MoSi4C5 (P3m1) by GFN1-xTB (tight binding) -> softest optical mode frequency at q = 0 (negative if unstable) 81.63 cm⁻¹
cubic Rb2SiF6, -0.5% [001] uniaxial strain by DFT-PBE -> softest optical mode frequency at q = 0 (negative if unstable) 53.21 cm⁻¹, ε∞ (isotropic average) 1.879, mean long-wavelength refractive index 1.371, extraordinary minus ordinary refractive index 0.000; vs measured: unstrained Rb2SiF6 (Fm-3m): refractive index = 1.3534 (at 589 nm)
ScTaO4 (Cmc21) by SevenNet-l3i5 (machine-learned potential) -> softest optical mode frequency at q = 0 (negative if unstable) 28.20 cm⁻¹
YSc2InN4 (R-3m) by DFT-PBEsol -> softest optical mode frequency at q = 0 (negative if unstable) 95.83 cm⁻¹, ε∞ (isotropic average) 10.19, mean long-wavelength refractive index 3.192
L12 TiCo3 (Pm-3m) by WC (remark: doubtful) -> softest optical mode frequency at q = 0 (negative if unstable) 198.7 cm⁻¹
Pt3Au (Pm-3m) by DFT (LDA) -> softest optical mode frequency at q = 0 (negative if unstable) 118.7 cm⁻¹
BaLaNi2S6 (Fm-3m) by PET-OMat-S (machine-learned potential) -> softest optical mode frequency at q = 0 (negative if unstable) -126.8 cm⁻¹
PbZnS2 (P3m1) by DFT-PBE -> softest optical mode frequency at q = 0 (negative if unstable) 34.56 cm⁻¹, ε∞ (isotropic average) 7.074, mean long-wavelength refractive index 2.660
P4SeS5 (Cm) by PET-MAD-S 1.6+D3(BJ) (machine-learned potential) -> softest optical mode frequency at q = 0 (negative if unstable) -37.12 cm⁻¹
V2HfCN2 (I4/mmm) by PET-OMat-S (machine-learned potential) -> softest optical mode frequency at q = 0 (negative if unstable) 56.91 cm⁻¹
GeSi3 (P3m1), -1% biaxial strain in the (10-10) plane by GFN1-xTB (tight binding) -> softest optical mode frequency at q = 0 (negative if unstable) 72.65 cm⁻¹
SrCeO3 (P3m1) by DFT (r2SCAN) -> softest optical mode frequency at q = 0 (negative if unstable) 113.4 cm⁻¹
RbLaS2 (R-3m), uniaxial strain ∥ [0001]: +1.6%, transverse dimensions constant by DFT-PBEsol -> softest optical mode frequency at q = 0 (negative if unstable) 64.76 cm⁻¹, ε∞ (isotropic average) 4.782, mean long-wavelength refractive index 2.187, extraordinary minus ordinary refractive index -0.268
ScSbSeTe2 (Cm) by PET-MAD-S 1.6+D3(BJ) (machine-learned potential) -> softest optical mode frequency at q = 0 (negative if unstable) 29.89 cm⁻¹
Sn2SSe (Pmm2), uniaxial strain ∥ [010]: -1.5%, transverse dimensions constant by DFT-PBE -> softest optical mode frequency at q = 0 (negative if unstable) -27.72 cm⁻¹
CuBi (P63/mmc) by PET-MAD-S 1.6 (machine-learned potential) -> softest optical mode frequency at q = 0 (negative if unstable) 60.26 cm⁻¹
ZrGeTe (P4/nmm), +2.4% uniaxial strain along [001] by PBE+D3(BJ) -> softest optical mode frequency at q = 0 (negative if unstable) 96.62 cm⁻¹
TiRuIrAl (P4mm), -1% [110] uniaxial strain by PET-OMat-S (machine-learned potential) -> softest optical mode frequency at q = 0 (negative if unstable) 136.1 cm⁻¹
NaLiTa2O6 (R3) by MACE-MPA-0 (machine-learned potential) -> softest optical mode frequency at q = 0 (negative if unstable) 122.5 cm⁻¹
alpha-NiS (P63/mmc), -2.4% (0001) biaxial strain by DFT-PBEsol -> softest optical mode frequency at q = 0 (negative if unstable) 126.3 cm⁻¹
CdHgS2 (P3m1), -1.2% (10-10) biaxial strain by Stillinger-Weber (force field) -> softest optical mode frequency at q = 0 (negative if unstable) 74.46 cm⁻¹
Sb2Se2Te (R-3m) by PBE+D3(BJ) -> softest optical mode frequency at q = 0 (negative if unstable) 58.15 cm⁻¹
CdAl2SnO6 (P-3m1) by DFT (LDA) -> softest optical mode frequency at q = 0 (negative if unstable) 69.51 cm⁻¹
FeCu (P4/mmm) by EAM (force field) (remark: doubtful: it relaxed to a cell whose proportions differ from the given one's by over 8%) -> softest optical mode frequency at q = 0 (negative if unstable) 86.74 cm⁻¹
NbTeF2 (P4/mmm), +3.6% biaxial strain in the (001) plane by MACE-MPA-0 (machine-learned potential) -> softest optical mode frequency at q = 0 (negative if unstable) -83.35 cm⁻¹
Ga2Al3Sb2As3 (R3m) by PET-MAD-S 1.6 (machine-learned potential) -> softest optical mode frequency at q = 0 (negative if unstable) 39.68 cm⁻¹
NbMo2 (P-3m1), +2.4% (0001) biaxial strain by DFT-PBEsol -> softest optical mode frequency at q = 0 (negative if unstable) 186.2 cm⁻¹
Sc4InN5 (Immm) by SevenNet-0 (machine-learned potential) -> softest optical mode frequency at q = 0 (negative if unstable) 119.0 cm⁻¹
wurtzite ZnSe, (0001) biaxial strain, ε∥ = +3%, ε⊥ = 0 by vdW-DF-cx -> softest optical mode frequency at q = 0 (negative if unstable) 43.55 cm⁻¹
Mn2AuPdNi4 (Pmmm) by MACE-MPA-0 (machine-learned potential) -> softest optical mode frequency at q = 0 (negative if unstable) 90.52 cm⁻¹
rutile-type RuO2 by DFT (r2SCAN) -> softest optical mode frequency at q = 0 (negative if unstable) 182.6 cm⁻¹
TiNbCN (P4/mmm) by WC -> softest optical mode frequency at q = 0 (negative if unstable) 235.9 cm⁻¹